Compound; Space group; Case; Theory; Remark; Result
delafossite AgAlO2; R-3m; Ru_{Al} defect, on 1 of 7 sublattice sites; revTPSS; -; "net magnetic moment of the simulation cell (spin only) 1 μ_B; maximum atom-resolved spin moment 0.843 μ_B"
scandium tin oxide Sc3SnO; P4/mbm; -; DFT-HSE06; -; theoretical E_g 0.00 eV
K2YSbS4; P2/m; neutral Sb_{S} defect (next to 2 Sb and 1 Y), 32-site supercell, all Δμ = 0 relative to the elemental phases; DFT-HSE06; doubtful: it includes the strain energy of another functional's geometry; E_f 2.95 eV
Zr6Si2O15F; P1; closely spaced dopants; optB88-vdW; doubtful: the moment doesn't fit the electron count, so bands are partly filled on this k-mesh; "net magnetic moment of the simulation cell (spin only) 0.792 μ_B; maximum atom-resolved spin moment 0.506 μ_B"
hafnium zirconium vanadium nitride HfZrVN3; Imm2; (010) slab, slab thickness = 8.9 Å; PBEsol+DMFT; -; theoretical E_g 0.00 eV
lanthanum gold sulfide LaAuS2; Pc; -; GW (G0W0 from r2SCAN); -; "theoretical widest band gap in the vicinity of the Fermi level 2.709 eV; theoretical E_LUMO − E_HOMO 2.709 eV"
Sr-Pt-Zn compound Sr3Pt4Zn4; I-43m; -; DFT-HSE06; -; formation energy -0.69 eV atom⁻¹
TaNbSn2S4Se4; P-1; -; HSE06+D3(BJ); -; theoretical E_g 0.00 eV
tin phosphide Sn3P4; R-3m; (11-20) slab, slab thickness = 6.1 Å; r2SCAN+D3(BJ)-ATM; -; D(E) averaged from about 0.2 eV below to about 0.2 eV above E_F 0.338 states/eV per atom
tantalum tungsten oxide TaWO4; Cm; -; DFT-r2SCAN; doubtful: it includes the strain energy of another functional's geometry; formation energy -2.26 eV atom⁻¹
manganese sulfide MnS2; -; neutral Vac_{Mn} defect in a sheet, 36-atom supercell, Mn-rich conditions; DFT-HSE06; doubtful: it includes the strain energy of another functional's geometry; E_f 5.89 eV
Ta-Nb compound Ta4Nb3; R-3m; -; DFT-PBEsol; -; bulk modulus B 197 GPa